Simulation summary

Within transition-state theory with Eckart tunneling on ωB97M-V//ωB97X-D3(BJ), the gas-phase ligand exchange Hf(N(CH3)2)3Cp + Si2H6 → HfH(N(CH3)2)2Cp + CH3N(CH3)SiH2SiH3 (remark: not checked against measurements) is found to have a log10 of the rate constant in cm³ molecule⁻¹ s⁻¹ (100 °C, high-pressure limit) of -20.4, a log10 of the rate constant in cm³ molecule⁻¹ s⁻¹ (200 °C, high-pressure limit) of -19.5, a log10 of the rate constant in cm³ molecule⁻¹ s⁻¹ (300 °C, high-pressure limit) of -18.8 and a log10 of the rate constant in cm³ molecule⁻¹ s⁻¹ (400 °C, high-pressure limit) of -18.4. (CH3)2NNH2* dissociation into N(CH3)2* and NH2* on Pt(111) was studied in optB88-vdW//rev-vdW-DF2 (remark: not checked against measurements), where its reaction energy (each species adsorbed separately) equals -0.28 eV. the reaction TiCl4* → TiCl3* + Cl* on Al-terminated γ-TiAl(110) precovered with 6.6 C2H5 per nm² (1.37 nm² cell) was studied in r2SCAN+rVV10//rev-vdW-DF2 (remark: the same calculation in rev-vdW-DF2 missed its lab check on clean surfaces' barriers; the saddle has no imaginary mode on a rigid slab; the surface itself rearranges; the energy of spin polarization is rev-vdW-DF2's; the layer rearranges into a higher form than its reference, and a lower one may exist; may include a further rebuilding of the surface; the slab's lower magnetic state isn't used), where its energy of the transition state relative to the gas-phase reactant equals 1.22 eV. Within harmonic transition-state theory on optB88-vdW//rev-vdW-DF2, the reaction Al(iPr-amd)I2* → AlI2* + iPr-amd* on Al/Cu-terminated η2-CuAl(001) (axes b < c < a) (iPr-amd: N,N'-diisopropylacetamidinate) (remark: the same calculation in rev-vdW-DF2 missed its lab check on barriers) is found to have a log10 of the forward rate constant in s⁻¹ (200 °C) of 8.4, a log10 of the forward rate constant in s⁻¹ (300 °C) of 9.1, a log10 of the forward rate constant in s⁻¹ (400 °C) of 9.6, a log10 of the backward rate constant in s⁻¹ (300 °C, per site at unit coverages) of 7.2 and a log10 of the reaction probability per collision from the gas (300 °C) of 0.0.